crystal  space group  method  shortest F nearest-neighbour distance [Å]  longest F bond length in the first coordination shell [Å]
Rb2AgTlF6  C2/m  HSE06  2.170  2.453